{"formula": "orthorhombic discandium trisulfide", "sg": "No. 70", "case": "Ru substituting for Sc (site 2 of 2), substitution level 1/16", "xc": "PBEsol", "energy of substitution [eV]": 5.27}
{"formula": "BaFe2Ga5", "sg": "C2/m", "xc": "HSE06", "remark": "doubtful", "average volume per atom [Å³/atom]": 19.9}
{"formula": "Cd2ZnTe3", "sg": "P1", "case": "neutral Zn vacancy, 36-atom cell", "xc": "vdW-DF3-opt1", "calculated largest spacing between adjacent energy levels near the Fermi level [eV]": 0.750, "calculated electronic gap between occupied and empty levels [eV]": 0.000}
{"formula": "rhombohedral RbWCl6", "sg": "No. 166", "xc": "LDA", "remark": "doubtful: a missing or small moment may come from starting with too little spin, or none", "D(E) averaged from about 0.4 eV below to about 0.4 eV above EF [states/eV per atom]": 0.868}
{"formula": "cubic Mn2CoAl", "sg": "No. 216", "case": "Si substituting for Al, substitution level 1/8", "xc": "HSE06", "remark": "doubtful: the moment doesn't fit the electron count, so bands are partly filled on this k-mesh", "calculated electronic gap between occupied and empty levels [eV]": 0.000, "total spin magnetic moment of the cell [Bohr magnetons]": 65.45, "largest atomic spin magnetic moment [Bohr magnetons]": 3.777}
{"formula": "hexagonal Ti2Nb3Ge3", "sg": "No. 193", "case": "Mo substituting for Ti, substitution level 1/8", "xc": "r2SCAN", "unit-cell parameter a [angstrom]": 7.613, "c lattice constant [angstrom]": 5.182, "mean dopant–neighbour distance over the 8 closest atoms [angstrom]": 2.637, "relative variation of the volume per atom [%]": -0.085}
{"formula": "tetragonal zinc telluride", "sg": "No. 129", "xc": "r2SCAN+rVV10", "unit-cell parameter a [angstrom]": 4.242, "c lattice constant [angstrom]": 6.124, "ρ_calc [g/cm^3]": 5.815, "average nearest-neighbor distance [angstrom]": 2.694, "average distance between Te and its 4 nearest neighbours [angstrom]": 2.694, "experimental value": "ZnTe (F-43m): density 5.636 g/cm³ (300 K)"}
{"formula": "rock-salt ScS", "sg": "Fm-3m", "case": "Bi substituting for Sc, 1 in 27", "xc": "HSE06", "remark": "doubtful: the cell isn't fully relaxed", "D(E) averaged from about 0.4 eV below to about 0.4 eV above EF [states/eV per atom]": 0.279}
{"formula": "monoclinic In2Al2PSb3", "sg": "No. 8", "case": "(010) surface plane, t_film = 6.6 Å", "xc": "r2SCAN+D3(BJ)-ATM+SOC", "remark": "doubtful: it includes the strain energy of another functional's geometry", "E_surf [J m-2]": 0.70}
{"formula": "trigonal MgCuAs", "sg": "No. 156", "xc": "AM05", "remark": "doubtful: it includes the strain energy of another functional's geometry", "E_form [eV atom⁻¹]": -0.25}
{"formula": "rhombohedral Ta4MoS3Se7", "sg": "No. 160", "case": "neutral Se vacancy (site 6 of 7), 45-site supercell", "xc": "r2SCAN+D3(BJ)", "average outward displacement of the defect's nearest neighbors [angstrom]": 0.264, "max. displacement of host atoms [angstrom]": 0.625}
{"formula": "monoclinic InGa7As8", "sg": "No. 6", "case": "neutral In antisite on the Ga site (site 2 of 7), 32-site supercell", "xc": "r2SCAN", "average outward displacement of the defect's nearest neighbors [angstrom]": 0.115, "max. displacement of host atoms [angstrom]": 0.143}
{"formula": "NaLa2TlTe4", "sg": "P2/m", "xc": "r2SCAN", "unit-cell parameter a [angstrom]": 8.092, "b-axis length [angstrom]": 4.665, "c lattice constant [angstrom]": 8.286}
{"formula": "InAlSe2", "sg": "P-1", "xc": "PBEsol", "unit-cell parameter a [angstrom]": 6.141, "b-axis length [angstrom]": 6.292, "c lattice constant [angstrom]": 6.856, "ρ_calc [g/cm^3]": 4.814, "average nearest-neighbor distance [angstrom]": 2.563, "shortest nearest-neighbor distance [angstrom]": 2.404}
{"formula": "tetragonal Hf3MnRu2", "sg": "No. 123", "xc": "MACE-MPA-0 (machine-learned potential)", "average volume per atom [Å³/atom]": 16.6}
{"formula": "monoclinic Rb2NaInI4", "sg": "No. 10", "xc": "r2SCAN0", "calculated largest spacing between adjacent energy levels near the Fermi level [eV]": 4.342, "calculated electronic gap between occupied and empty levels [eV]": 4.342}
{"formula": "tetragonal HfTi2V2N5", "sg": "No. 139", "case": "(110) surface plane, t_film = 8.5 Å", "xc": "TM", "remark": "doubtful: it includes the strain energy of another functional's geometry", "E_surf [J m-2]": 1.49}
{"formula": "Ti4MoBi", "sg": "C2/m", "xc": "r2SCAN", "D(E) averaged from about 0.2 eV below to about 0.2 eV above EF [states/eV per atom]": 0.589}
{"formula": "tetragonal LaCo2P2", "sg": "No. 129", "case": "(100) surface plane, t_film = 6.0 Å", "xc": "SOGGA", "calculated band gap [eV]": 0.00, "experimental value": "bulk LaCo2P2 (I4/mmm): band gap 0 eV (a metal, no gap)"}
{"formula": "tetragonal LaCo4B4", "sg": "No. 86", "case": "(001) surface plane, t_film = 7.5 Å", "xc": "r2SCAN+rVV10", "workfunction [eV]": 3.77}
{"formula": "triclinic Ca2AlGaO5", "sg": "No. 1", "xc": "MACE-MPA-0+D3(BJ) (machine-learned potential)", "transverse elastic wave velocity in the polycrystal [km s⁻¹]": 4.258, "Debye characteristic temperature from elastic data [K]": 620.2}
{"formula": "trigonal YPdTl", "sg": "No. 157", "case": "neutral Pd antisite on the Tl site, 27-site supercell", "xc": "HSEsol", "D(E) averaged from about 0.4 eV below to about 0.4 eV above EF [states/eV per atom]": 0.507}
{"formula": "hexagonal Sr3RhN3", "sg": "No. 176", "case": "(0001) surface plane, t_film = 10.5 Å", "xc": "PBEsol", "E_surf [J m-2]": 0.71}
{"formula": "tetragonal Hg3Zn4S7", "sg": "No. 119", "case": "neutral Hg vacancy (site 1 of 2), 28-site supercell", "xc": "HSE06", "remark": "doubtful: a hybrid seldom loses a moment, so this one has probably kept a false state from its start", "calculated largest spacing between adjacent energy levels near the Fermi level [eV]": 1.860, "calculated electronic gap between occupied and empty levels [eV]": 0.000, "total spin magnetic moment of the cell [Bohr magnetons]": 0.000, "largest atomic spin magnetic moment [Bohr magnetons]": 0.001}